DFT results

Crystal, Symmetry, Theory, Result
Al₂GaAs₃, Pmn2₁, PET-OMat-S (machine-learned potential), G_H 39.73 GPa; Young's modulus (Voigt–Reuss–Hill average) 98.80 GPa; isotropic Poisson ratio (VRH) 0.243; empirically estimated Vickers hardness 5.999 GPa; longitudinal acoustic velocity (polycrystalline average) 5.358 km s⁻¹; isotropic aggregate V_S 3.120 km s⁻¹
AlGaInN₃, Cmc2₁, GGA-PBEsol, G_H 85.58 GPa; Young's modulus (Voigt–Reuss–Hill average) 220.2 GPa; isotropic Poisson ratio (VRH) 0.286; empirically estimated Vickers hardness 12.92 GPa; longitudinal acoustic velocity (polycrystalline average) 7.077 km s⁻¹
YCaAsS, R3m, GGA-PBEsol, G_H 45.53 GPa; Young's modulus (Voigt–Reuss–Hill average) 111.2 GPa; elastic tensor component C11 126.5 GPa; elastic tensor component C12 34.36 GPa; elastic tensor component C13 41.20 GPa; elastic tensor component C33 110.8 GPa
ordered GaP₀.₆Sb₀.₄, R3m, GGA-PBEsol, G_H 38.42 GPa; Young's modulus (Voigt–Reuss–Hill average) 96.60 GPa; elastic tensor component C11 120.8 GPa; elastic tensor component C12 42.41 GPa; elastic tensor component C13 32.81 GPa; elastic tensor component C33 139.3 GPa